Simulation summary

Q: What does r²SCAN give for a Ga atom (neighbours O at 1.85, 1.87 and 1.87 Å; nearest metal Ga at 2.66 Å; 1.19 Å from the defect) with the most spin in its sphere at an O vacancy holding one H (charge 0; as H on metal; the missing O was bonded to 3 Ga; nearest metals Ga at 1.2 Å, Ga at 1.8 Å, Ga at 2.5 Å, Ga at 3.1 Å and Ga at 3.2 Å) in amorphous Ga2O3 (remark: not checked against measurements; a learned potential made the glass; this method's Ga and In couplings were 30 to 70% too small in two measured radicals; the isotropic part lacks core polarization; this form is never the stable one in HSE06)?
A: The ⁶⁹Ga isotropic HFC constant is 2298 MHz, the smallest-magnitude ⁶⁹Ga A-tensor principal value is 2216 MHz, the intermediate-magnitude principal component of the gallium-69 hyperfine interaction is 2218 MHz and the ⁶⁹Ga hyperfine coupling A_zz (largest-magnitude principal value) is 2460 MHz.

Task: estimate the LDA result for zinc- and hafnium-codoped wurtzite AlN, with 16.7% and 16.7% of cation sites occupied, respectively (film orientation (0001), 0% biaxial strain, single quasi-random Al₃₂Zn₈Hf₈N₄₈ supercell, mono-domain) (remark: not checked against measurements).
Answer: C11 317 GPa, C12 148 GPa, C13 131 GPa, C33 256 GPa and C44 91 GPa

Task: estimate the scalar-relativistic r²SCAN result for a pair of neutral Ni and Zn atoms in vacuum (unrestricted formalism, lowest electronic state obtained) (remark: spin-contaminated, so the true ground state's may differ).
Answer: net number of unpaired electrons at 1.1 Å 0.00, net number of unpaired electrons at 1.2 Å 0.00 and net number of unpaired electrons at 1.3 Å 0.00

Task: estimate the rev-vdW-DF2 result for the ring-opening step cyclo[CCHCHCHCH]* -> CHCHCHCHC* on the Ru(101̄5) surface (remark: this method missed its lab check).
Answer: activation energy from the adsorbed reactant 0.74 eV

Task: estimate the HSE06-D3(BJ)//r²SCAN+rVV10 result for the reaction GaCl3(g) → GaCl2* + Cl* (dissociative adsorption) at two bonded surface atoms (bare Si and bare Si) on H-covered Si(110) surface, apart from the reacting sites (1.25 nm² surface cell) (remark: not checked against measurements).
Answer: reaction energy relative to the separated reactants -3.01 eV

Q: What does transition-state theory on HSE06-D3(BJ)//r²SCAN+rVV10 give for H2 adsorbed on a full inhibitor layer of pivalic acid (bound by tBuCOOH + OH* → C5H9O2* + H2O; 0.7 per nm²) on methylated amorphous SiO2 (a model of SiOCH), with 2.8 Si-CH3 and 1.4 OH per nm² (1.45 nm² cell, gas at 10 Pa) (remark: r2SCAN+rVV10 missed its lab check on layers' densities and losses; one patch of a glass that a learned potential made; the slab may have a lower form)?
A: The log10 θ_mol,eq (fractional, non-reactive) at 250 °C is -6.5.

Task: estimate the r²SCAN-D4//ωB97X-D3(BJ) result for electron-attachment-induced dissociation of gaseous TiCl into Ti⁻ and a neutral chlorine atom (remark: not checked against measurements).
Answer: thermochemical onset at 0 K 4.32 eV

Q: What does r²SCAN on r²SCAN+rVV10 geometries give for a surface Ir atom (bonded to 9 Ir, and to Mo of the adsorbate; level with the adsorbate-free surface's top heavy atom) beside intact adsorbed MoOCl4 on bare Ir(111) surface (θ = 0.98 nm⁻²) (remark: partly dissociated, with a bond stretched by over 18%; at best metastable, as a reacted form is lower)?
A: The ground-state partial charge on Ir from Bader analysis is -0.20 e and the Bader atomic charge q(Ir) in the core-hole final state, hole charge counted is -0.35 e.

Q: What does scalar-relativistic MP2 give for a pair of neutral Li and Ba atoms in vacuum (lowest state found, impact parameter b = 0, vs. E_cm) (remark: not checked against measurements; less sure, as one determinant describes the pair poorly)?
A: The closest-approach distance at 300 eV is 0.560 Å.

Q: What does RPBE//rev-vdW-DF2 give for the AlCl₃F adsorbate on the Al/Rh-terminated RhAl(110) facet (remark: the same calculation in rev-vdW-DF2 missed its lab check; some starts fell apart, so it may be short-lived)?
A: The energy of formation from Al(s), HCl(g), HF(g) and H₂(g) is -4.87 eV.

Q: What does PBEsol ΔSCF on r²SCAN+rVV10 geometries give for an N atom (in C8H21HfN2O; bonded to 2 C and Hf, and to Hf of the surface) of the adsorbed product of the step O-Hf(NEt2)3* + H2O → O-Hf(NEt2)2(OH)* + HNEt2 (earlier: Hf(NEt2)4 binds at O-H and loses NEt2 as HNEt2) on surface-hydroxylated m-HfO₂(1̄11) (2.3 OH_t and 2.3 OH_br per nm²) (θ = 0.76 nm⁻²) (remark: not checked against measurements; the product may have lower forms)?
A: The core-level N 1s binding-energy shift (relative to N bonded to 2 C and Hf in gaseous Hf(NEt2)4) is 0.51 eV.

Task: estimate the r²SCAN result for P63mc ZnO containing 1.2×10²¹ cm⁻³ of H_O substitutional defects (2.78% of O sites) (periodic array of neutral dopants, at the undoped r2SCAN lattice, a competing form, site symmetry m) (remark: not checked against measurements).
Answer: energy above the ground-state defect configuration with 3m site symmetry 0.00 eV, average bond length around H 2.034 Å, shortest H nearest-neighbor distance 1.936 Å, maximum nearest-neighbour distance of H 2.297 Å and distance of H from the ideal lattice position 0.11 Å